First-principles data

Formula & Space group & Theory & Formation energy per atom [eV atom⁻¹] & measured \\
\hline
MnBr2 & C2/m & r2SCAN+U & -1.24 & MnBr2 (P-3m1): formation enthalpy -92 kcal/mol (298 K, from Mn(s) and liquid Br2, evaluated from literature data) \\
HgBe3Te4 & I-42m & HSE06 hybrid DFT & -0.41 & - \\
TiTaSb & I4/mmm & DFT (PBE) & -0.32 & - \\
HgAu2Se2 & C2/m & r2SCAN+rVV10 & -0.10 & - \\
TmPdPb & P-62m & DFT (PBE) & -0.70 & - \\
CsMgAuSe2 & Cmme & HSEsol & -1.09 & - \\
MoBr3 & Pmmn & r2SCAN+rVV10 & -0.74 & MoBr3 (phase not stated): formation enthalpy -283.7 kJ/mol (298.15 K, equilibrium measurements) \\
Th3Mn2Co2Si4 & Immm & r2SCAN meta-GGA & -0.62 & - \\
Li2Co5F12 & P-1 & DFT (PBE) & -1.94 & - \\
LaHfCo6B4 & Pmmm & r2SCAN meta-GGA & -0.36 & - \\
orthorhombic ZnGeN2 & - & r2SCAN meta-GGA & -0.32 & - \\
CsCrBr2Cl & P3_121 & r2SCAN meta-GGA & -1.57 & - \\
Ra2LaBiO6 & Fm-3m & r2SCAN meta-GGA & -2.54 & - \\
Li2CuN & Pna2_1 & r2SCAN meta-GGA & -0.20 & - \\
YMnSi & P4/nmm & DFT (PBE) & -0.58 & - \\
(HNO3)2(Cl2) & P21/c & r2SCAN+D4 & -0.40 & - \\